Crystal  Symmetry  System  Theory  Remark  Result
wurtzite AlN  -  arsenic atom occupying a nitrogen lattice site (AsN), charge +2, spin 1, about Cs symmetry, nucleus: N with 4 Al at 1.86 to 1.92 Å, 3.01 Å from the atom with the most spin, mean of 2 alike  DFT-HSE06  -  a_iso(¹⁴N) 5.67 MHz; b(¹⁴N) in A∥ = a + 2b 2.91 MHz; quadrupolar coupling constant C_Q for nitrogen-14 -0.41 MHz; η_Q 0.77; integrated spin magnetization in the atom's Voronoi volume 0.107 electrons; N_s↑ − N_s↓ in the atom's PAW sphere 0.005 electrons
beta-Si₃N₄  P6₃/m  antimony atom occupying a nitrogen lattice site (SbN), charge -1, spin 1/2, on the N site with 3 Si at a mean 1.74 Å, about Cs symmetry, nucleus: N with 3 Si at 1.68 to 1.83 Å, 1.83 Å from the atom with the most spin, mean of 2 alike  DFT-HSE06  this charge is never the stable one  a_iso(¹⁴N) 58.2 MHz; b(¹⁴N) in A∥ = a + 2b 3.75 MHz; quadrupolar coupling constant C_Q for nitrogen-14 -1.87 MHz; η_Q 0.39; integrated spin magnetization in the atom's Voronoi volume 0.097 electrons; N_s↑ − N_s↓ in the atom's PAW sphere 0.018 electrons
wurtzite GaN  P6₃mc  interstitial fluorine (Fᵢ), charge 0, spin 1/2, about Cs symmetry, nucleus: N with 3 Ga at 1.88 to 1.95 Å and 1 F at 2.14 Å, with the most spin  PBEsol on HSE06 geometries  this charge is never the stable one  a_iso(¹⁴N) 24.1 MHz; b(¹⁴N) in A∥ = a + 2b 34.1 MHz; quadrupolar coupling constant C_Q for nitrogen-14 3.26 MHz; integrated spin magnetization in the atom's Voronoi volume 0.704 electrons
BN  F-43m  vacancy of N, charge 0, spin 1/2, about D2d symmetry, nucleus: N with 4 B at 1.53 to 1.56 Å, 1.53 Å from the atom with the most spin, mean of 8 alike  DD-PBE0 on HSE06 geometries  -  a_iso(¹⁴N) 6.20 MHz; b(¹⁴N) in A∥ = a + 2b 0.93 MHz; quadrupolar coupling constant C_Q for nitrogen-14 0.21 MHz; integrated spin magnetization in the atom's Voronoi volume 0.016 electrons
Si2N2O  Cmc21  vacancy of Si, charge -3, spin 1/2, about C1 symmetry, nucleus: N with 2 Si at 1.63 to 1.64 Å, 2.77 Å from the atom with the most spin  DFT-HSE06  -  a_iso(¹⁴N) 33.1 MHz; b(¹⁴N) in A∥ = a + 2b 8.88 MHz; quadrupolar coupling constant C_Q for nitrogen-14 -1.27 MHz; η_Q 0.65; integrated spin magnetization in the atom's Voronoi volume 0.179 electrons; N_s↑ − N_s↓ in the atom's PAW sphere 0.013 electrons